Computed values

## clean TiN(100) surface after uptake of 16.8 F atoms/nm², cell area 0.71 nm²
r2SCAN+rVV10 results
remark: a rebuilt layer, which a real surface needn't reach; the slab may be too thin
Bader charge before modification (mean), lifted surface Ti bonded to 1 added F: 1.78 e
mean Bader charge after the modification, lifted surface Ti bonded to 1 F of the added atoms: 2.08 e
mean interatomic distance r(Ti–N) in the unmodified structure for back bonds that remain intact when surface Ti binds 1 added F and is lifted: 2.123 angstrom
average length of the intact Ti–N back bonds after surface modification (lifted surface Ti bonded to 1 added F): 2.161 angstrom

## Hf₂Si₂O₅N₂ glass, reaction Si-N + H2O → Si-OH + H-N of one molecule with one Si-N bond, lowest obtained in a survey of bonds of the same type
r2SCAN on r2SCAN+rVV10 geometries results
remark: barely checked against measurements; a learned potential made the glass; probably about 0.2 eV too low, to judge by coupled cluster on molecules; the search is unsure in glasses with a metal
saddle-point energy (isolated molecule + pristine glass taken as zero): -0.01 eV

## ZrN (space group Fm3̄m), Cu_N
r2SCAN results
QTAIM atomic charge q(Cu): -1.68 e
Cu magnetic moment: 0.0 Bohr magnetons
Ω_rel: 11.0 Å3
minimum Cu-Zr distance: 2.42 angstrom

## wurtzite AlN alloyed with Zn and Ti at 25% and 25% of the cation sites, respectively, σ = 0, Al₂₄Zn₁₂Ti₁₂N₄₈ SQS (one configuration), lowest path found for P reversal of 48 f.u., no constraint on the path
r2SCAN results
remark: not checked against measurements; may be too low
polarization reversal barrier: 74.5 meV per formula unit

## bare, unpassivated (0001) surface of the α polymorph of Al₂O₃, C atom (bonded to 3 H and O) of intact adsorbed MeOH, surface concentration Γ = 0.73 nm⁻²
HSE06 ΔSCF on r2SCAN+rVV10 geometries results
C 1s core ionization energy (relative to the vacuum level of the surface with no adsorbate, calibrated using one experimental peak): 292.82 eV

## aqueous Si-Si cleavage reaction between H₃PO₄ and the Si(SiH₃)F₂-SiH₃ cluster model of silicon, associative pathway, 3 additional explicit waters, etchant concentration 1 mol/L
LC-ωPBE-D3(BJ)/SMD//B3LYP-D4 results
remark: this method missed its lab check
free energy of activation ΔG_act (25 °C, max. rise from reactants or any prior minimum): 103.0 kJ mol⁻¹
decadic logarithm of the Eyring–Polanyi rate per bond in s⁻¹ at 25 °C with etchant at 1 mol dm⁻³: -5.3

## a-InGaZnO₄ obtained at a quenching rate of 3 K ps⁻¹, O atom (neighbours Ga at 1.80 Å (which has 4 O), Zn at 1.92 Å (4 O), In at 2.09 Å (6 O)), defect-free quenched configuration #2, spectral broadening 1 eV, measured ZnO peak used as the energy calibration standard
r2SCAN with a full core hole results
remark: such values missed their lab check; a learned potential made the glass
E_onset (O K-edge, σ = 0.25 Mb): 532.26 eV
absorption-weighted mean photon energy ⟨E⟩ at the O K edge from 528 to 548 eV: 538.70 eV
X-ray absorption peak energy E_p (O K edge, 1st of 4 peaks): 534.3 eV
energy of the 2nd of 4 maxima in the oxygen K-edge X-ray absorption spectrum: 536.0 eV
photon energy at the 3rd of 4 O K-edge absorption maxima: 537.8 eV
O K-edge XAS peak position (4th of 4 peaks): 544.9 eV

## gaseous GeCl3(NSi2H6), name: trichloro(disilylamino)germane
ωB97M-V without VV10//ωB97X-D3(BJ) results
net dipole moment: 1.46 D

## acetic acid adsorbed on amorphous HfO2 with 6.7 F per nm², adsorbed without dissociation, 0.84/nm²
ωB97M-V//r2SCAN+rVV10 results
remark: not checked against measurements; one small patch, and a learned potential made the glass; the surface is metastable, as it has a lower form; at best metastable, as a reacted form is lower in r2SCAN+rVV10; a bond of the surface opens
adsorption energy (negative if bound): -1.58 eV

## wurtzite GaN with 8.33% Y on the cation sublattice, (0001) film, ε_xx = ε_yy = +3%, single SQS cell (Ga₄₄Y₄N₄₈)
LDA results
remark: not checked against measurements
κ_⊥ (static, perpendicular to c, fixed strain): 11.34
c-axis static dielectric constant, strain-clamped: 12.58

## wurtzite Al₀.₆₇Sc₀.₃₃N with 16.7% La on the cation sublattice, (0001) film, ε_xx = ε_yy = 0%, single SQS cell (Al₂₄Sc₁₆La₈N₄₈)
LDA results
remark: not checked against measurements
κ_⊥ (static, perpendicular to c, fixed strain): 14.16
c-axis static dielectric constant, strain-clamped: 17.50

## Ta_Co in CoSi(100) (Co/Si-terminated, site depth 4.3 Å)
BEEF-vdW on rescaled rev-vdW-DF2 geometries results
remark: the same calculation in rev-vdW-DF2 missed its lab check on pure metals; the clean slab may be magnetic
substitution energy of Ta for Co relative to solid Ta and ferromagnetic bulk Co: 2.56 eV